| compound | space group | case | functional | result | experiment |
|---|---|---|---|---|---|
| GaGeS | P-3m1 | - | HSE06 | calculated least direct gap 0.71 eV; calculated band gap with spin-orbit coupling 0.60 eV | - |
| RbInTe2 | I4/mcm | (110) surface | r2SCAN | surface energy 0.19 J/m² | - |
| (104) Dy5Zn3 surface | P4/mmm | - | r2SCAN | work function 3.51 eV | - |
| Bi3InTa4O16 | P2 | against: CdTe | G0W0 from r2SCAN | calculated band gap by G0W0 4.44 eV | - |
| nickel disilicide (NiSi2) | Fm-3m | (111) face, NSP calculation | r2SCAN | work function 4.66 eV | NiSi2 (Fm-3m): work function 5.03 eV |
| HfSbSc | I4/mmm | - | r2SCAN | formation energy -0.74 eV per atom | - |
| (100) HgMg2Se3 surface | Cmc21 | - | r2SCAN | surface energy 0.33 J/m² | - |
| Ca5Ta4O15 | P-3c1 | - | r2SCAN | depth of the self-trapped electron's level 1.33 eV; electron self-trapping energy 0.47 eV; self-trapping energy of an electron on a metal or metalloid 0.47 eV | - |
| B2O6SnTi | R-3 | - | r2SCAN+rVV10 | bulk modulus 125 GPa | - |
| LiO3W | R3c | - | HSE06 | calculated band gap 0.00 eV | - |
| Au8Ta | I4/mmm | - | r2SCAN | bulk modulus 159 GPa | - |
| L12 GeNi3 | - | - | r2SCAN | shear modulus 99 GPa; Young's modulus 257 GPa | - |